First-principles data

With transition-state theory on RPBE//r2SCAN+rVV10, we obtain for the etch step (*O)2Si(OH)2 + H2O(g) → (*O)Si(OH)3 + *OH (H2O breaking the Si-O back bond; once the site has reacted with 1 H2O) on low-cristobalite SiO2(101) with 4.9 NH2 per square nanometre (1.63 nm² surface cell) (remark: r2SCAN+rVV10 missed its lab check on barriers; the surface is metastable, as it has a lower form) a log10 of the rate of passage through the TS in s⁻¹ per free site from the gas-phase reactant at 1 Torr and 25 °C of -21.8, a log10 of the rate of passage through the TS in s⁻¹ per free site from the gas-phase reactant at 1 Torr and 250 °C of -11.9 and a log10 of the rate of passage through the TS in s⁻¹ per free site from the gas-phase reactant at 1 Torr and 600 °C of -6.5.
With transition-state theory on HSE06-D3(BJ)//r2SCAN+rVV10 with a ωB97M-V cluster correction, we obtain for the etch step (*Ge)(*GeF)GeF2 + HF(g) → (*Ge)GeF3 + *GeHF (HF breaking the Ge-Ge chain bond; once the site has reacted with 1 F2) on Ge(110):F (1 F per top Ge) (1.36 nm² surface cell) (remark: r2SCAN+rVV10 missed its lab check on barriers) a log10 of the rate of passage through the TS in s⁻¹ per free site from the gas-phase reactant at 1 Torr and 25 °C of -17.0, a log10 of the rate of passage through the TS in s⁻¹ per free site from the gas-phase reactant at 1 Torr and 250 °C of -8.3, a log10 of the rate of passage through the TS in s⁻¹ per free site from the gas-phase reactant at 1 Torr and 600 °C of -3.6, a log10 of the rate constant in s⁻¹ for passage from the adsorbed state through the TS at 25 °C of -13.1, a log10 of the rate constant in s⁻¹ for passage from the adsorbed state through the TS at 250 °C of -1.9 and a log10 of the rate constant in s⁻¹ for passage from the adsorbed state through the TS at 600 °C of 4.0.